{"compound": "interstitial O near the interface of orthorhombic Hf0.5Zr0.5O2(100) on amorphous SiO2", "system": "0.8 Å into the amorphous SiO2 from interface 2, bonded to 1 O + 1 Si at charge +2, bonded to 1 Hf + 2 Si at charge -2", "method": "HSE06 hybrid DFT", "remark": "one site in one model; not converged with the cell's size; this method missed its lab check", "(0/-2) charge transition level above the VBM of orthorhombic Hf0.5Zr0.5O2 [eV]": 2.80, "(0/-2) defect level below E_C of o-Hf0.5Zr0.5O2 [eV]": 2.77, "E_t − E_v (0/-2), a-SiO2 [eV]": 3.27, "conduction band minimum of amorphous SiO2 minus the (0/-2) charge transition level [eV]": 4.20}
{"compound": "an O vacancy with added N near the interface of orthorhombic Hf0.5Zr0.5O2(100) on amorphous Al2O3", "system": "0.0 Å into the amorphous Al2O3 from interface 1", "method": "TASK", "remark": "one site in one model; the same calculation in HSE06 missed its lab check", "(+2/+1) charge transition level above the VBM of orthorhombic Hf0.5Zr0.5O2 [eV]": 1.16, "(+1/0) charge transition level above the VBM of orthorhombic Hf0.5Zr0.5O2 [eV]": 1.44, "(0/-1) charge transition level above the VBM of orthorhombic Hf0.5Zr0.5O2 [eV]": 1.75}